Formula  Space group  Case  Method  Remark  Result
PbSi6C4Ge3  R3m  -  MACE-MPA-0 (machine-learned potential)  doubtful: it relaxed to a cell whose proportions differ from the given one's by over 8%  V/N 15 A^3/atom
RuSi2  Fm-3m  -  DFT (LDA)  -  frequency of the lowest Γ-point optical mode (negative values denote imaginary frequencies) 271.0 1/cm
Cd₅ZnS₆ (cadmium zinc sulfide)  P3m1, no. 156  (0001) in-plane biaxial strain of +0.5%  DFT-PBE  -  strain-induced change in total energy 0.347 meV atom⁻¹; average in-plane stress (tensile positive) 0.430 GPa
CeBaNCl₃  Ima2, no. 46  -  PET-OMat-S (machine-learned potential)  -  frequency of the lowest Γ-point optical mode (negative values denote imaginary frequencies) -48.77 1/cm
AuAlO₂ (gold aluminum oxide)  R3̄m, no. 166  under 6 GPa  PBE+D3  doubtful  density of states within about 0.2 eV of the Fermi energy 0.036 states/eV per atom
AgLi₃O₈ (silver lithium oxide)  Amm2, no. 38  -  PBE+D3(BJ)  -  density 3.158 g/cm3; mean nearest-neighbor separation 1.803 Å; cell length a 6.776 Å; length of lattice vector b 2.968 Å; cell length c 13.42 Å; average distance from the Li site to its 4 nearest neighbors 2.040 Å
SnSi₄Ge₅  R3m, no. 160  (0001) in-plane biaxial strain of -1%  DFT-PBEsol  -  out-of-plane strain ε⊥ for the (0001) orientation 0.481 %
NiAs-type PtSb  -  +2% biaxial strain in (0001), no Poisson relaxation  DFT-r2SCAN  -  mean nearest-neighbor separation 2.793 Å; min. Sb–1NN distance 2.821 Å; largest Sb–ligand distance in the first coordination shell 2.821 Å